When orthorhombic GeO4Zr (Cmmm) is calculated with DFT (LDA), the hole mass (harmonic mean over directions) is 1.659 m_e, the shear modulus (Hill average) is 111.2 GPa, the Young's modulus (Hill average) is 288.5 GPa, the Poisson's ratio (Hill average) is 0.298 and the longitudinal speed of sound in a polycrystal is 8.203 km/s.